formula  symmetry  theory  remark  LiBr–CsBr mixing energy (Fm-3m endmembers as reference) [meV per atom]
cubic ordered Cs0.75Li0.25Br  #221  DFT (r2SCAN)  doubtful: it includes the strain energy of another functional's geometry  160.5